Computed values

r2SCAN gives GaPO2S2 (C2) a stiffness coefficient c44 of 26.4 GPa, a stiffness coefficient c55 of 23.5 GPa, a stiffness coefficient c66 of 33.2 GPa, a stiffness coefficient c15 of -4.0 GPa, a stiffness coefficient c25 of -0.6 GPa and a stiffness coefficient c35 of -6.7 GPa.

r2SCAN+rVV10 predicts that tetragonal MnSn₄Te₅ (No. 79) has a stiffness coefficient c16 of -18.5 GPa.

r2SCAN+rVV10 predicts that monoclinic CsGaTe₂ (No. 15) has a stiffness coefficient c46 of 0.0 GPa.

r2SCAN+U gives triclinic Mg₃Fe₄V₆O₂₄ (No. 2) a stiffness coefficient c45 of 1.0 GPa, a stiffness coefficient c46 of -5.2 GPa and a stiffness coefficient c56 of 3.8 GPa.

r2SCAN gives tetragonal Pt₇Al₂Sn (No. 139) a stiffness coefficient c11 of 269 GPa, a stiffness coefficient c12 of 165 GPa, a stiffness coefficient c13 of 165 GPa, a stiffness coefficient c33 of 265 GPa, a stiffness coefficient c44 of 61.0 GPa and a stiffness coefficient c66 of 87.7 GPa.

r2SCAN+U gives MoP4O12 (C2/c) a stiffness coefficient c44 of 57.5 GPa, a stiffness coefficient c55 of 29.8 GPa, a stiffness coefficient c66 of 37.7 GPa, a stiffness coefficient c15 of -11.5 GPa, a stiffness coefficient c25 of -6.0 GPa and a stiffness coefficient c35 of -21.3 GPa.

r2SCAN+rVV10 gives monoclinic La₆Sn₂SbSe₃ (No. 12) a stiffness coefficient c44 of 60.4 GPa, a stiffness coefficient c55 of 26.0 GPa, a stiffness coefficient c66 of 25.3 GPa, a stiffness coefficient c15 of 17.7 GPa, a stiffness coefficient c25 of -8.0 GPa and a stiffness coefficient c35 of -5.9 GPa.

r2SCAN+rVV10 predicts that monoclinic Li₂SnSe₃ (No. 9) has a stiffness coefficient c44 of 12.4 GPa, a stiffness coefficient c55 of 12.2 GPa, a stiffness coefficient c66 of 11.2 GPa, a stiffness coefficient c15 of -1.7 GPa, a stiffness coefficient c25 of -0.7 GPa and a stiffness coefficient c35 of -4.2 GPa.

r2SCAN predicts that triclinic Al₁₁O₁₅N (No. 1) has a stiffness coefficient c11 of 415 GPa, a stiffness coefficient c12 of 67.9 GPa, a stiffness coefficient c13 of 170 GPa, a stiffness coefficient c22 of 445 GPa, a stiffness coefficient c23 of 163 GPa and a stiffness coefficient c33 of 321 GPa.

r2SCAN predicts that m-Co₄Al₁₃ (No. 12) has a stiffness coefficient c44 of 64.4 GPa, a stiffness coefficient c55 of 78.5 GPa, a stiffness coefficient c66 of 62.5 GPa, a stiffness coefficient c15 of 4.3 GPa, a stiffness coefficient c25 of 10.8 GPa and a stiffness coefficient c35 of -9.9 GPa.

r2SCAN+rVV10 gives triclinic La₃CI₅ (No. 2) a stiffness coefficient c24 of 0.4 GPa, a stiffness coefficient c25 of -1.8 GPa, a stiffness coefficient c26 of -5.3 GPa, a stiffness coefficient c34 of -6.5 GPa, a stiffness coefficient c35 of -4.1 GPa and a stiffness coefficient c36 of 1.5 GPa.

r2SCAN predicts that CuAu5 (Cmmm) has a stiffness coefficient c11 of 169 GPa, a stiffness coefficient c12 of 137 GPa, a stiffness coefficient c13 of 157 GPa, a stiffness coefficient c22 of 173 GPa, a stiffness coefficient c23 of 143 GPa and a stiffness coefficient c33 of 172 GPa.

r2SCAN predicts that orthorhombic K₂Li₁₄Zr₃O₁₄ (No. 71) has a stiffness coefficient c44 of 48.5 GPa, a stiffness coefficient c55 of 68.5 GPa and a stiffness coefficient c66 of 39.6 GPa.

r2SCAN predicts that Ge₁₉P₄Br₄ clathrate has a stiffness coefficient c11 of 148 GPa, a stiffness coefficient c12 of 39.9 GPa and a stiffness coefficient c44 of 61.3 GPa.

r2SCAN gives tetragonal V₂MoAl (No. 131) a stiffness coefficient c11 of 326 GPa, a stiffness coefficient c12 of 115 GPa, a stiffness coefficient c13 of 130 GPa, a stiffness coefficient c33 of 336 GPa, a stiffness coefficient c44 of 43.7 GPa and a stiffness coefficient c66 of 65.5 GPa.

r2SCAN+rVV10 gives monoclinic AgCdInSe₃ (No. 8) a stiffness coefficient c46 of -5.0 GPa.